Computed values

α-cristobalite SiO2(101) with 4.9 single silanols per nm², surface O atom (bonded to Si, and to Hf of the adsorbate; 0.3 Å below the adsorbate-free surface's top heavy atom) beside the adsorbed product of the step O-Hf(NEtMe)3* + N2H4 → O-Hf(NEtMe)2(NHNH2)* + HNEtMe (earlier: Hf(NEtMe)4 binds at O-H and loses NEtMe as HNEtMe), coverage 0.61 per nm² / r2SCAN+rVV10 (remark: the product may have lower forms) / d(O–Si): 1.60 Å / length of the O-Hf bond to the adsorbed species: 1.97 Å